Computed values

compound, system, functional, highest harmonic wavenumber [cm-1]
[Fe(C3H4N2)(H2O)5]²⁺(aq), "octahedral, quintet, ligand bound by 1 ring N, protonated at ring N; ligand, in any protonation state: pyrazole", B3LYP-D4/C-PCM with no outer waters, 3833
[NbOF4(OH)]2- in aqueous media, "octahedral, S = 0", B3LYP-D4/C-PCM with no outer waters, 3794
neutral complex [CrF(OH)2(H2O)3] in water, spin-3/2 octahedral complex, B3LYP-D4/C-PCM with no outer waters, 3821
aqueous [Fe(C4H4O6)(H2O)4]⁺, "octahedral, sextet, ligand bound by 1 alcohol O and 1 carboxyl O, protonated at alcohol O and carboxyl O; ligand, in any protonation state: L-tartrate", B3LYP-D4/C-PCM with no outer waters, 3816